compound & symmetry & method & E_f [eV atom⁻¹] \\
\hline
HfMnSn₂ & Cmmm & r2SCAN & -0.20 \\
Mg₃SbP & P6₃cm & r2SCAN+rVV10 & -0.63 \\